Crystal & System & Method & Remark & Result \\
\hline
5L MoSe2 stack with AbA BcB CaC BcB CaC stacking & anion positions in capital letters, lowest atomic plane first & LDA & not checked against measurements & van der Waals gap between the facing atomic planes of layers 1 and 2 from the bottom 3.039 Å; van der Waals gap between the facing atomic planes of layers 2 and 3 from the bottom 3.046 Å; van der Waals gap between the facing atomic planes of layers 3 and 4 from the bottom 3.049 Å; van der Waals gap between the facing atomic planes of layers 4 and 5 from the bottom 3.042 Å \\
3-layer stack of α-In2Se3-type In2S3 (fourfold side down) in AbBcA BcCaB CaAbC stacking & anion positions in capital letters, lowest atomic plane first & r²SCAN+rVV10 & rough, as the gap is nearly or fully closed & van der Waals gap between the facing atomic planes of layers 1 and 2 from the bottom 2.976 Å; van der Waals gap between the facing atomic planes of layers 2 and 3 from the bottom 2.974 Å \\